DFT results

According to PBEsol, tetragonal ordered K$_{0.5}$Na$_{0.5}$MgAs (No. 99) has a volume of 24.7 Å³ per atom.